ZnPbO3 (space group R32), R32 order with 57% unlike pairs by r2SCAN+rVV10 => energy relative to the R3c order 13.24 meV/atom